Simulation summary

Zn3Se2Te (Imm2), -1.5% biaxial strain in the (001) plane | r2SCAN | ε(0) 10
Cu2Al2SeSTe2 (C2, No. 5) | r2SCAN (remark: doubtful) | ε(0) 10